With r²SCAN+rVV10, we obtain for PbGe₅Te₆ (No. 156) a D_calc of 6.43 g/cm3, a formation energy with respect to competing phases of 58 meV per atom and a cohesive energy per atom of 3.28 eV atom⁻¹.